Calculated properties

When Au7Sr2Zn12 (space group P-6) is calculated with r2SCAN meta-GGA, the ρ × λ (worst axis) is 24.3 ×10⁻¹⁶ Ω m².
We ran r2SCAN+rVV10 on Y6RuSb2 (space group P-62m) and found that its ρ × λ (worst axis) is 59.5 ×10⁻¹⁶ Ω m² and its transport spin polarisation is 33 %.
We ran r2SCAN meta-GGA on Ga4TbTi2 (space group I4/mmm) and found that its ρ × λ (worst axis) is 26.3 ×10⁻¹⁶ Ω m².
We ran r2SCAN meta-GGA on Hf3N8Sc4Zr (space group R-3m) and found that its ρ × λ (worst axis) is 11.5 ×10⁻¹⁶ Ω m².
We ran r2SCAN meta-GGA on AgLaPd (space group P-62m) and found that its ρ × λ (worst axis) is 20.0 ×10⁻¹⁶ Ω m².
When Ni7P2Sn (space group I4/mmm) is calculated with r2SCAN meta-GGA, the ρ × λ (worst axis) is 25.9 ×10⁻¹⁶ Ω m² and the transport spin polarisation is 17 %.
We ran r2SCAN meta-GGA on GeRu5V4 (space group P4/mmm) and found that its ρ × λ (worst axis) is 29.0 ×10⁻¹⁶ Ω m² and its transport spin polarisation is 29 %.
When Al3Au4Sr2Zn (space group P-4m2) is calculated with r2SCAN meta-GGA, the ρ × λ (worst axis) is 23.6 ×10⁻¹⁶ Ω m².
When Ir2PtTe6 (space group C2/m) is calculated with r2SCAN+rVV10, the ρ × λ (worst axis) is 50.3 ×10⁻¹⁶ Ω m².
When CeGeZn (space group P6_3/mmc) is calculated with r2SCAN meta-GGA, the ρ × λ (worst axis) is 348 ×10⁻¹⁶ Ω m².
We ran r2SCAN meta-GGA on Mg2Rh2Sc (space group Cmmm) and found that its ρ × λ (worst axis) is 20.7 ×10⁻¹⁶ Ω m².
When Au12CrZn3 (space group P4/mmm) is calculated with r2SCAN meta-GGA, the ρ × λ (worst axis) is 12.5 ×10⁻¹⁶ Ω m² and the transport spin polarisation is 6 %.
We ran r2SCAN+rVV10 on La3GeTe2 (space group C2/c) and found that its ρ × λ (worst axis) is 31.8 ×10⁻¹⁶ Ω m².
We ran r2SCAN meta-GGA on AgAu3Ca (space group Cmcm) and found that its ρ × λ (worst axis) is 21.5 ×10⁻¹⁶ Ω m².
When Ru5PtGa6 (space group Immm) is calculated with r2SCAN meta-GGA, the ρ × λ (worst axis) is 12.2 ×10⁻¹⁶ Ω m².
When Ge2Pt2Sn (space group C2/m) is calculated with r2SCAN meta-GGA, the ρ × λ (worst axis) is 15.6 ×10⁻¹⁶ Ω m².